Calculated properties

When ScGaSi2O7 in C2 is calculated with PBE0, the calculated smallest valence-to-conduction band gap at the same k-point is 6.860 eV. When baddeleyite-type TiO2 in P21/c (at 12 GPa) is calculated with hybrid DFT (HSE06), the calculated smallest valence-to-conduction band gap at the same k-point is 3.878 eV. In the lab, TiO2 (anatase, I41/amd) at ambient pressure shows a smallest direct gap of 3.5 eV. We ran DFT (LDA) on NaGaSi₂O₆ clinopyroxene (+2.25% uniaxial strain along [100]) and found that its calculated smallest valence-to-conduction band gap at the same k-point is 4.003 eV. We ran MACE-MPA-0 (machine-learned potential) on ZrSi₂N₄ in P2₁/m, no. 11 and found that its average volume per atom is 12.6 Å^3/atom. When the nickel silicide Ni₇Si₄ in P6̄m2, no. 187 is calculated with DFT-PBE (remark: doubtful: it includes the strain energy of another functional's geometry), the E_form is -0.45 eV per atom. When MoSSe in P-3m1 (-1.5% biaxial strain in the (0001) plane) is calculated with MACE-MPA-0+D3(BJ) (machine-learned potential), the average volume per atom is 18.6 Å^3/atom. We ran DFT (LDA) on Co2Pt2PdNi in C2/m (at 3 GPa) and found that its net magnetization is 0.89 μ_B/atom. We ran PBE+U on Zn₂FeO₃F in R3̄c, no. 167 and found that its a-axis lattice constant is 5.614 Å and its lattice constant c is 29.90 Å. We ran DFT-PBEsol on TaNbCN in P6₃mc, no. 186 (+0.8% biaxial strain in the (0001) plane) and found that its a-axis lattice constant is 3.125 Å, its lattice constant c is 10.48 Å, its calculated density is 11.23 g/cc, its average nearest-neighbor distance is 2.188 Å, its shortest N nearest-neighbour distance is 2.277 Å and its first-shell N bond distance (max.) is 2.333 Å. We ran PET-OMAD-S (machine-learned potential) on KCuTiN2 in P-4m2 (+1% biaxial strain in the (001) plane) and found that its lowest ω_opt(Γ) (< 0 if imaginary) is 82.80 cm⁻¹. We ran DFT (r2SCAN) on ordered Ge₀.₂₅Si₀.₇₅O₂ in P3, no. 143 and found that its a-axis lattice constant is 5.064 Å, its lattice constant c is 8.727 Å, its calculated density is 2.441 g/cc and its average nearest-neighbor distance is 1.618 Å. When HfZr2TiN4 in Pmm2 (+2% biaxial strain in the (001) plane) is calculated with SCAN, the calculated band gap is 0.00 eV.